{"formula": "Fe4Co2PtNi", "sg": "Amm2", "case": "-3.6% uniaxial strain along [100], other dimensions held", "xc": "DFT (PBEsol)", "net spin moment [μ_B/atom]": 1.83}
{"formula": "Co6Pd", "sg": "#12", "case": "(100) biaxial strain, ε = -3%", "xc": "DFT (PBEsol)", "net spin moment [μ_B/atom]": 1.44}